DFT results

Crystal & Symmetry & Case & Method & ΔE$_{sub}$ [eV] \\
\hline
ordered AlP$_{0.75}$As$_{0.25}$ & Amm2, no. 38 & substitutional Pb impurity at the Al site (next to 1 As and 3 P), 1/16 substitution & PBE & 2.4 \\